Crystal	Symmetry	Functional	Magnetic moment [μB per atom]
CuTaS3	Pnma, no. 62	r2SCAN+D4	0.00